r2SCAN on HSE06 geometries gives the point defect Hf_Mg in rock-salt MgO (charge 0, spin 1, about C2h symmetry, nucleus: O with 5 Mg at 2.02 to 2.18 Å and 1 Hf at 2.22 Å, 2.22 Å from the atom with the most spin, mean of 2 alike) a quadrupolar coupling constant χ of oxygen-17 of 0.40 MHz and a site spin magnetisation (Voronoi-cell integration) of 0.087 electrons. r2SCAN meta-GGA gives Ga on Si's site next to Sn on Si's site in diamond cubic Si (Fd-3m) (in its lowest form at each charge) (remark: the pair may not be bound) a lowest principal elastic dipole moment at charge -1 and E_F = E_v (positive sign: defect expands the lattice) of 8.3 eV, an intermediate principal value of the elastic dipole tensor (positive = expansive) for charge state -1, Fermi level at the VBM of 8.6 eV and a maximum eigenvalue of the elastic dipole tensor P_ij for q = -1 and E_F = E_VBM (positive = expansive) of 8.6 eV. PW6B95-D3(BJ)//ωB97X-D3(BJ) gives an intermediate of the gas-phase ligand exchange Ti(CH3)2Cp2 + AlCl3 → Ti(CH3)2CpCl + AlCpCl2 (singlet, with both the old and the new bonds) (remark: not checked against measurements) a 298 K enthalpy referenced to the isolated reactants of -9.6 kJ mol⁻¹. r2SCAN on HSE06 geometries gives P_Si–V_Si in 3C-SiC (No. 216) (3C polytype, charge -1, spin 1, about Cs symmetry, nucleus: P with 4 C at 1.70 to 1.85 Å, part of the defect, 3.71 Å from the atom with the most spin) (remark: the isotropic part lacks core polarization) an isotropic hfcc a(³¹P) of 0.17 MHz and a ³¹P anisotropic hyperfine coupling constant b (A∥ = a + 2b) of 0.57 MHz. HSE06 hybrid DFT gives the point defect F_O in α-Al2O3 (No. 167) (total magnetization (μB): 1 for q = 0, 0 for q = -1) (remark: one charge is never the lowest (negative U); it has rearranged away from the named sites; such energies were too low in their lab check) a Franck-Condon photoionization energy for electron release from charge -1 of 3.80 eV and a vertical luminescence energy for valence-band hole capture, initial defect charge -1 of 4.31 eV. PW6B95-D3(BJ)//ωB97X-D3(BJ) predicts that the product complex of the gas-phase protolysis WCl4F + HF → WCl3F2 + HCl (doublet) (remark: not checked against measurements; strong spin-orbit coupling is left out) has a 298 K enthalpy referenced to the isolated reactants of -46.0 kJ mol⁻¹. HISS predicts that the point defect B_i in low quartz (SiO2) (spin magnetic moments of 1 and 0 μB in charge states +2 and +1, respectively, metastable in charge state +1) (remark: one charge is never the lowest (negative U); this method missed its lab check) has an E(2+/+) - E_VBM of 4.51 eV and an E_CBM - E(2+/+) of 4.47 eV. PBEsol on rescaled r2SCAN geometries gives the point defect B_i in V (No. 229) (B2H6 and H2 partial pressures of 1 bar each, compound formation neglected) (remark: the same calculation in r2SCAN missed its lab check on heats of solution; run without spin, though r2SCAN would give the crystal moments; beyond the dilute limit, so only a formal value) a log10 of the boron solubility (atoms per host atom) at 100 °C of 4.7, a log10 of the boron solubility (atoms per host atom) at 400 °C of 5.1 and a log10 of the boron solubility (atoms per host atom) at 800 °C of 5.3. r2SCAN+rVV10 predicts that Ta(NMe2)5 adsorbed on fluorinated anatase TiO2(101), with 5.2 terminal F and 5.2 bridging F per nm² (molecularly adsorbed at 0.86 per nm²) (remark: the gap nearly closes, so it's sensitive to the cell and method) has a shortest adsorbate–surface Ta–F distance of 2.62 Å, a largest adsorption-induced change in Ta-N bond length of 0.197 Å, a largest adsorption-induced change in C-N bond length of -0.013 Å and a largest adsorption-induced change in C-H bond length of -0.010 Å. r2SCAN + T-matrix and Boltzmann transport gives the point defect Ru_i in 2H-AlN (q = +2, n_def = 1 × 10²⁰ cm⁻³, no scattering by free carriers) (remark: this method missed its lab check on dopants that give free carriers; the defect's scattering is probably a little low) a lattice thermal conductivity perpendicular to the c axis at room temperature of 119 W m-1 K-1 and a lattice thermal conductivity along the c axis at room temperature of 113 W m-1 K-1. r2SCAN meta-GGA gives an O atom (of a hydroxyl; neighbours Zn at 2.00 Å (which has 4 O), Zn at 2.00 Å (4 O), Zn at 2.20 Å (3 O); H at 0.994 Å; 0.99 Å from the defect) at interstitial H (charge -1; as a hydroxyl; nearest metals Zn at 2.3 Å, Zn at 2.3 Å, Zn at 2.4 Å, Zn at 2.6 Å and Zn at 2.9 Å) in non-crystalline Ga-Zn oxide of metal composition Ga:Zn = 1:5 (remark: not checked against measurements; a learned potential made the glass; it may ionize in a larger cell; metals trap two of the electrons, and in HSE06 such forms are almost never as stable as charge +1; includes a lasting rearrangement of the glass; without the cell's charged background, about 0.2 eV higher per unit of positive charge; with the core hole its sign may differ) an initial-state oxygen 1s core-electron binding energy minus its mean value in the film without defects of 0.62 eV and an initial-state O 1s core-level binding energy shift relative to the same atom in the defect-free structure of 0.76 eV. r2SCAN meta-GGA predicts that an In atom (with a share of the trapped electrons; neighbours O at 2.18, 2.21, 2.21, 2.25 and 2.36 Å; nearest metal In at 2.89 Å; 3.93 Å from the defect) at interstitial H (charge -1; as a hydroxyl; nearest metals In at 2.6 Å, In at 2.7 Å, In at 2.8 Å, Zn at 3.2 Å and In at 3.2 Å) in amorphous indium gallium zinc oxide with an atomic ratio of In:Ga:Zn = 4:1:1 (remark: such values missed their lab check, which had only other elements; a learned potential made the glass; it may ionize in a larger cell; metals trap two of the electrons, and in HSE06 such forms are almost never as stable as charge +1) has a ¹¹⁵In quadrupolar coupling constant C_Q of 202 MHz and an electric field gradient asymmetry parameter of 0.26. PBEsol on r2SCAN geometries predicts that the point defect Re_Al in Al2Au (No. 225) (remark: not checked against measurements; a moment differs between the k-meshes) has a Re impurity formation energy, referenced to bulk Re and bulk Al of 3.41 eV. r2SCAN meta-GGA gives the point defect K_i in ferroelectric Ta2Bi2SrO9 a Bader charge on K for defect charge state q = +1 of 0.78 e. r2SCAN+rVV10 gives the band of the bend of CH bonded to two C and Ru (mixed with the C-C stretch of CH2 bonded to two C; the 4th highest in wavenumber of 7 such; one mode per cell) at the reacting site after the step Ru(chd)(CO)3 → Ru(chd)(CO)2* + CO (chd = 1,3-cyclohexadiene) on β-Si3N4(0001) functionalized with NH2 at 6.0/nm² and NH at 6.0/nm² (1.5 nm² per periodic cell) (remark: such values missed their lab check in r2SCAN+rVV10; the product may have lower forms) a harmonic frequency ω of 1087 1/cm. RPBE//rev-vdW-DF2 predicts that the reaction CH3CH2I* → CH2CH2I* + H* on Mo(110) precovered with 10.7 CO per nm² (1.12 nm² cell) (remark: the barrier may be too high, as the path starts above the reactants' lowest state; the clean surface's value is doubtful; further bonds break past the saddle; the top lies below the separated reactants or products) has a ΔΔE_TS (covered − clean, each vs. gas phase) of 3.43 eV.